Simulation summary

CCSD(T)//ωB97X-D3(BJ) gives the gas-phase conversion of Ga(CH3)(OH)2 to Ga(OH)3 via protonolysis by H2O with release of CH4 (remark: the same calculation in ωB97M-V missed its lab check on activation energies; its basis overbinds saddles with such heavy atoms, so the barrier is probably too low) an activation enthalpy at 298 K relative to the separated reactants on the singlet surface of 73.2 kJ/mol.
CCSD(T)//ωB97X-D3(BJ) predicts that the gas-phase conversion of SiH2I2 to SiHI2SCH3 via protonolysis by CH3SH with release of H2 (remark: the same calculation in ωB97M-V missed its lab check on activation energies; its basis overbinds saddles with such heavy atoms, so the barrier is probably too low) has an activation enthalpy at 298 K relative to the separated reactants on the singlet surface of 174.0 kJ/mol.
PBE0-D3(BJ)//ωB97X-D3(BJ) predicts that the gas-phase protolysis Pt(CH3)3Cp + CH3OH → Pt(CH3O)(CH3)3 + CpH (remark: the same calculation in ωB97M-V missed its lab check on activation energies; the saddle lies below the separated products) has an activation enthalpy at 298 K relative to the separated reactants on the singlet surface of 80.0 kJ/mol.
PBE0-D3(BJ)//ωB97X-D3(BJ) predicts that the reaction Ni(C3H5)(C5H5) + SiCl4 → NiCl(C5H5) + SiCl3CH2CHCH2 in the gas phase (remark: not checked against measurements; part of the path wasn't followed, so the barrier may be higher) has an activation enthalpy at 298 K relative to the separated reactants on the singlet surface of 115.8 kJ/mol.
PW6B95-D3(BJ)//ωB97X-D3(BJ) predicts that RhCl3 + (CH3)3CNH2 → Rh((CH3)3CNH)Cl2 + HCl (protonolysis, gas phase) (remark: the same calculation in ωB97M-V missed its lab check on activation energies; the saddle lies below the separated products; a ground state's spin is unsure) has an activation enthalpy at 298 K relative to the separated reactants on the singlet surface of -30.7 kJ/mol.
ωB97M-V//ωB97X-D3(BJ) (ωB97X-V for some structures) gives the gas-phase conversion of ReCl5 to ReCl4I via protonolysis by HI with release of HCl (remark: this method missed its lab check on activation energies; strong spin-orbit coupling is left out) a ΔH‡ (298 K, triplet path, vs. separated reactants) of 24.2 kJ/mol.
PBE0-D3(BJ)//ωB97X-D3(BJ) predicts that H + Ta(CH3)3Cl2 → H2 + Ta(CH2)(CH3)2Cl2 (abstraction, gas phase) (remark: the same calculation in ωB97M-V missed its lab check on activation energies) has an activation enthalpy at 298 K relative to the separated reactants on the doublet surface of 16.0 kJ/mol.
ωB97M-V//ωB97X-D3(BJ) predicts that the gas-phase protolysis Ti(N(CH3)2)2Cl2 + HCl → Ti(N(CH3)2)Cl3 + HN(CH3)2 (remark: this method missed its lab check on activation energies) has an activation enthalpy at 298 K relative to the separated reactants on the singlet surface of -11.0 kJ/mol.
ωB97M-V//ωB97X-D3(BJ) predicts that the gas-phase protolysis InCl2I + HI → InClI2 + HCl (remark: this method missed its lab check on activation energies) has an activation enthalpy at 298 K relative to the separated reactants on the singlet surface of -9.9 kJ/mol.
PBE0-D3(BJ)//ωB97X-D3(BJ) gives the gas-phase ligand exchange Ni(tmeda)Cl2 + SiH2I2 → Ni(tmeda)ClI + SiH2ClI (tmeda: tetramethylethylenediamine) (remark: not checked against measurements) a ΔH‡ (298 K, triplet path, vs. separated reactants) of 26.4 kJ/mol.
PW6B95-D3(BJ)//ωB97X-D3(BJ) gives the ligand-exchange pathway from RhCl(PF3)2 + SiH2I2 to RhI(PF3)2 + SiH2ClI in the gas phase (remark: not checked against measurements; the saddle lies below the separated products) an activation enthalpy at 298 K relative to the separated reactants on the singlet surface of -65.5 kJ/mol.
PW6B95-D3(BJ)//ωB97X-D3(BJ) gives the ligand-exchange pathway from InHCl2 + SiH4 to InH2Cl + SiH3Cl in the gas phase (remark: not checked against measurements) an activation enthalpy at 298 K relative to the separated reactants on the singlet surface of 73.0 kJ/mol.